[DFT (LDA)] (0 1 0)-oriented monoclinic Ga2GeSiO7 surface in Cm, no. 8, 8.1 Å film: E_vac − E_CBM = 5.92 eV